At the rev-vdW-DF2 level, the band of the bend of OH bonded to Hf and Si (one mode per cell) at the reacting site after the step O-HfBr3* + H → O-HfBr2* + HBr (earlier: HfBr4 binds at O-H and loses Br as HBr) on Q³ α-cristobalite SiO₂(101) surface (4.9 SiOH nm⁻²) (1.6 nm² cell) (remark: such values missed their lab check in r2SCAN+rVV10; the product may have lower forms) shows a band position (harmonic approximation) of 1086 cm^-1.